DFT results

formula	symmetry	method	In 5p orbital occupancy per atom	normalized first moment of the occupied In 5p projected density of states about EF [eV]
intermetallic PdPt2In2	C2/c	DFT (r2SCAN)	2.1	-4.23